Calculated properties

ZrZn₂Sn in #123, pair: Sn Zn | a learned potential, in random cells that it relaxed and DFT didn't | ordering energy ΔE_ord from a machine-learned interatomic potential, in cells optimised with that potential and not with DFT 36 meV atom⁻¹